Compound, Case, Method, Remark, Reaction energy (each species adsorbed separately) [eV]
Ni(tmeda)(C₂H₅)Cl* + H* → Ni(tmeda)Cl* + C₂H₆* on the Ni(111) surface, tmeda: tetramethylethylenediamine, RPBE//rev-vdW-DF2, this method puts whole depositions too far uphill, -1.65
the reaction CC(O)O* → CO2* + C* on Ru(10-15) precovered with 14.8 O per nm², 1.35 nm² cell, RPBE//rev-vdW-DF2, "not checked against measurements; the layer rearranges into a higher form than its reference, and a lower one may exist; the surface itself rearranges; the search may have missed a lower arrangement of the layer", -1.65
the reaction cyclo[C(CC)CCHCHCH]* → cyclo[C(CC)CCCHCH]* + H* on Al/Ru-terminated RuAl(110), -, RPBE//rev-vdW-DF2, not checked against measurements, 0.26
iodine transfer from adsorbed SiI₂N(C(CH₃)(NCH₃))(CH₃) to the Co/Si-terminated CoSi₂(110) surface leaving adsorbed SiIN(C(CH₃)(NCH₃))(CH₃), -, r2SCAN+rVV10//rev-vdW-DF2, not checked against measurements, -0.36
CH₂C* → CHC* + H* on Al/Cu-terminated θ-CuAl₂(101), -, rev-vdW-DF2, not checked against measurements; the surface itself rearranges, 0.36
the reaction C6H6* → cyclo[CCHCHCHCHCH]* + H* on Pt(111), -, RPBE//rev-vdW-DF2, not checked against measurements, 1.02
reaction Ir(cod)(Cp)* → Ir(Cp)* + cod* on Ir(100), "cod: 1,5-cyclooctadiene", RPBE//rev-vdW-DF2, this method puts whole depositions too far uphill, -2.58
CH₂CN(a) → CHCN(a) + H(a) on the Al-terminated (100) face of NiAl, -, r2SCAN+rVV10//rev-vdW-DF2, not checked against measurements, 0.19